We ran DFT-HSE06 on K3SbTe4 (I-43m) and found that its calculated Eg (direct) is 1.01 eV.

We ran DFT-r2SCAN on Li2RuONCl5 (Pmn21) and found that its mass density is 2.76 g/cc, its formation energy ΔEcp relative to the most competing phases is 25 meV per atom and its E_coh is 3.56 eV atom⁻¹.

We ran r²SCAN+rVV10 on Na2TlTaSe4 (I-42m) and found that its net magnetic moment μ is 0.00 Bohr magnetons per atom.

We ran an independent-particle absorption spectrum (r²SCAN+rVV10, shifted to HSE06's gap) on TcO3F (P2_1/c) and found that its double refraction for 589 nm light is 0.215, its index of refraction n for 589 nm light is 2.08 and its calculated energy of the absorption threshold above the fundamental gap is 0.00 eV.

When calcite-type AlBO3 is calculated with r²SCAN+rVV10, the net magnetic moment μ is 0.00 Bohr magnetons per atom.

When Sc2TiPt3 (P4/mmm) is calculated with DFT-r2SCAN, the formation energy per atom is -1.15 eV atom⁻¹.

As measured, Mg2Sn (Fm-3m) has a formation enthalpy of -80.6 kJ/mol. When cubic Mg2Sn is calculated with DFT-r2SCAN, the formation energy per atom is -0.26 eV atom⁻¹.

We ran DFT-r2SCAN on LaSbS (P4/nmm) and found that its formation energy per atom is -1.83 eV atom⁻¹.

We ran DFT-r2SCAN on In3SiTe2 (P-3m1) and found that its atomic volume is 27.1 Å³ per atom.

When LiPt2S3 (P6_3mc) is calculated with DFT-r2SCAN, the high-frequency dielectric constant is 10.50.

Measurements on Na2Nb4O11 (C2/c) find a density of 4.75 g/cm³ (directly measured density). When Na2Nb4O11 (C2) is calculated with DFT-r2SCAN, the mass density is 4.53 g/cc and the E_coh is 6.26 eV atom⁻¹.

When K2W3O9(TeO3) (P21/c) is calculated with r²SCAN, harmonic, the r²SCAN average force constant of tellurium is 474 N/m.